Computed values

Compound & Space group & System & Functional & Result \\
\hline
samarium orthoferrite (SmFeO$_{3}$) & R3c & - & derived from displacements and Berry phases for the dielectric response (r²SCAN+U) & mean frequency of the polar vibrations 146 cm⁻¹ \\
Ni6Be5Zn3 & P4/mmm & - & r²SCAN & resistivity at 300 K of a square wire 8 nm wide in r2SCAN 20.6 μΩ cm \\
B1 indium nitride(1 0 0) & - & - & r²SCAN & work function 4.30 eV \\
alpha-tin tungstate & - & - & derived from AMSET without the carriers' screening of phonons (r²SCAN's bands fitted to HSE06's, with spin-orbit coupling), and from the phonons' Boltzmann equation (r²SCAN) & peak figure of merit with holes at 600 K for the lattice scaled from 300 K 0.18 \\
thallium monosulfide (TlS) & Fm$\bar{3}$m & (3 3 1) facet & r²SCAN & surface energy 0.17 J/m² \\
TaMo$_{2}$Si$_{6}$ & I4/mmm & - & r²SCAN & formation energy -0.43 eV per atom \\
ordered Mg$_{0.5}$Cd$_{0.5}$Sb$_{2}$ & F222 & temperature: 300, bands: hse06, carriers: holes, doping: 19 & AMSET without the carriers' screening of phonons (r²SCAN's bands fitted to HSE06's, with spin-orbit coupling) & mobility of holes at 300 K by AMSET 162 cm²/(V s); mobility of holes at 300 K by AMSET along the second-best axis 174 cm²/(V s); share of polar phonons in the pure crystal's scattering of holes at 300 K 91 %; rate at which polar phonons scatter holes in the pure crystal at 300 K 26.2 per ps; mobility with 10¹⁹ holes per cm³ at 300 K by AMSET 121 cm²/(V s); conductivity with 10¹⁹ holes per cm³ at 300 K by AMSET 193 S/cm \\
Sr$_{2}$HfSe$_{4}$ & Pbam & - & r²SCAN+rVV10 & volume 27.9 Å³ per atom \\
Ba$_{2}$Mg$_{17}$ & R$\bar{3}$m & - & r²SCAN & ratio of the second-greatest to the greatest of the three principal plasma energies 0.89; share of sunlight that a flat surface absorbs 23 %; transmittance of daylight through a film 10 nm thick 24 %; plasmonic quality −ε1/ε2 at 633 nm 1.31; reflectance at 633 nm 79 %; contrast of the reflectance between polarisations at 633 nm 2 points \\
Ti$_{3}$SnO & Cmcm & - & the bands' velocities (r²SCAN, with PBEsol's spin-orbit correction) & plasma energy in r2SCAN, with any correction for spin-orbit coupling 3.22 eV \\
Li$_{2}$Ca$_{3}$O$_{4}$ & R$\bar{3}$m & - & HSE06 & calculated least direct gap 6.17 eV; density 3.06 g/cm³; energy above competing phases 16 meV/atom \\
NbVO$_{2}$ & R$\bar{3}$m & - & Meep, on r²SCAN & contrast of the mask's dense lines 97.3 %; mask's difference in best focus between two pitches 6.8 nm \\
hexaindium heptasulfide (In$_{6}$S$_{7}$) & P2$_{1}$/m & - & Boltzmann equation in r²SCAN & share of the lattice thermal conductivity that is tunnelling between modes at 300 K by the Boltzmann equation in r2SCAN 41.16 %; ratio of the best direction's lattice thermal conductivity to the worst's at 300 K by the Boltzmann equation in r2SCAN 2.32; lattice thermal conductivity in its worst direction at 300 K by the Boltzmann equation in r2SCAN 0.44 W/(m K); mean width of the phonons, as a share of their frequency, at 300 K by the Boltzmann equation in r2SCAN 6.02 %; mean lattice thermal conductivity at 300 K by the Boltzmann equation in r2SCAN 0.68 W/(m K) \\
Tl$_{3}$MoF$_{6}$ & P2$_{1}$/c & - & r²SCAN+U & volume 19.4 Å³ per atom \\
BeIn$_{2}$S$_{4}$ & Pnma & - & r²SCAN & bulk modulus 80 GPa \\
Cu3Au-type MnPt$_{3}$ & - & - & phonons alone in PBEsol, with the spins held in order, at 300 K & phonon-limited mean free path of electrons at 300 K 14.0 nm; phonon-limited resistivity at 300 K 7.65 μΩ cm \\
Fe$_{2}$TiSb & Fm$\bar{3}$m & double counting: fixed, bands: r2scan, kelvin: 600 & r²SCAN+DMFT at 600 K with a fixed double counting, paramagnetic, with an assumed rate for phonons & resistivity at 600 K by DMFT 405 μΩ cm \\
Fe$_{8}$Al$_{18}$Si$_{5}$(10$\bar{1}$1) & R$\bar{3}$ & no spin & r²SCAN & surface energy 1.47 J/m² \\
Ca3Al2Cr3O12 & Ia-3d & - & r²SCANh & calculated band gap 1.98 eV \\
C$_{14}$H$_{24}$ & C2/m & - & HSE06+D3 & net magnetic moment 0.00 μB per atom \\
BeSiS$_{3}$ & Cmc2$_{1}$ & - & HSE06+D3 & formation energy -0.79 eV per atom \\
KLiBa2Ag2Po2Te4 & No. 59 & - & r²SCAN+rVV10 & contrast of the reflectance between polarisations at 633 nm 35 points; redness a* less yellowness b* 30 \\
Mg$_{5}$Ga$_{6}$O$_{14}$ & P$\bar{1}$ & - & a fit to the RPA's screening (on r²SCAN's bands) & inverse range of the screening 1.45 Å⁻¹ \\
BiTaS$_{2}$ & P6$_{3}$/mmc & start: r²SCAN & G₀W₀@r²SCAN & lifetime of electrons at 2 eV by G0W0 5.2 fs; inelastic mean free path of electrons at 2 eV by G0W0 4.8 nm; lifetime of holes at 2 eV by G0W0 8.5 fs; inelastic mean free path of holes at 2 eV by G0W0 4.3 nm; inelastic mean free path of electrons at 5 eV by G0W0 0.8 nm \\